Simulation summary

Q: What does r2SCAN+rVV10 give for C9H7BrN2O [No. 14]?
A: The field gradient Vzz (O) is -13.9 ×10²¹ V/m², the field gradient's asymmetry (O) is 0.35, the quadrupole coupling size (O) is 8.62 MHz, the highest NQR line (O) is 2.53 MHz, the field gradient Vzz (Br) is 74.1 ×10²¹ V/m² and the field gradient's asymmetry (Br) is 0.09.

Q: What does r2SCAN+rVV10 give for CsRbAgAs [P21/m]?
A: The hole mass (at 6° from a) is 1.6 m_e, the hole mass (along b) is 3.7 m_e and the hole mass (at 6° from the normal to the ab plane) is 4.0 m_e.